With DFT-r2SCAN, we obtain for an In atom (bonded to 6 O; 3.97 Å from the defect) at an O vacancy (charge 0; the missing O was bonded to 1 In, 1 Ga and 2 Zn; nearest metals Zn at 1.7 Å, Zn at 1.7 Å, Ga at 1.7 Å, In at 2.4 Å and In at 3.4 Å) in melt-quenched amorphous InGaZnO4 (quench rate 270 K/ps) (remark: such values missed their lab check, which had only other elements; a learned potential made the glass; includes a lasting rearrangement of the glass) a ¹¹⁵In quadrupolar coupling constant C_Q of -145 MHz and a quadrupole asymmetry parameter η of 0.56.